First-principles data

Formula, Case, Theory, Remark, "Nearest-neighbour La–O distance, charge state +4 [Å]", Displacement of La from the lattice site in charge state +4 [Å]
ζ-Nb2O5, niobium-site lanthanum (La(Nb)), HSE06 hybrid DFT, this charge state isn't settled, 2.27, 0.80